Simulation summary

| compound | symmetry | system | functional | remark | result |
|---|---|---|---|---|---|
| B6 Co20 Mn3 | Fm-3m | (100) slab, terminated by a half layer of Mn over B | r²SCAN | - | work function 4.21 eV |
| As2 La2 Pd1 | P63/mmc | (10-10) slab, terminated by As (out of La2As) over 2 La (out of La2As) and Pd2As2 | r²SCAN+rVV10 | - | surface energy 1.30 J/m² |
| polar orthorhombic HfO2 | - | interstitial Ni diffusion, doubly positive, unpaired electrons: 2 | HSE06 | this method missed its lab check | migration barrier (along [0 0 1]) 2.41 eV |
| BaPO3F | P21/c | (10-1) surface, ending in OF over F | r²SCAN | - | surface energy 0.37 J/m² |
| Ga2 Hg1 Se2 | R-3m | - | r²SCAN+rVV10 | - | energy above hull 49 meV/atom; cohesive energy 2.93 eV/atom; density 6.28 g/cm³; formation energy with spin-orbit coupling -0.475 eV/atom |
| As1 Cd1 Ga1 S1 | R3m | In substituting for Cd, in the growth limit that most favours this defect | r²SCAN with HSE06 band edges | - | formation energy with Fermi level at valence band top (charge +1) -0.83 eV; formation energy with Fermi level at valence band top (charge 0) 0.55 eV |
| Ga1 N1 | - | missing Ga atom | r²SCAN with HSE06 band edges | - | emission width at 300 K (electron capture at charge 0) 0.37 eV |
| Gd1 Ge2 Ru2 | I4/mmm | (101) slab, terminated by a half layer of Gd over Ru | r²SCAN | - | outer atoms move out from slab middle (Gd) -0.41 Å |